Simulation summary

DFT (PBEsol) run on Ti2CN (R-3m), neutral V_N, 28-atom supercell finished: mean outward shift of the defect site's first shell of neighbours = 0.080 Å, largest shift of a host atom = 0.084 Å
revTPSS run on Ga2AsSb (P3m1), Te_Sb, 1 out of 9 (remark: doubtful: it includes the strain energy of another functional's geometry) finished: substitution energy = 0.01 eV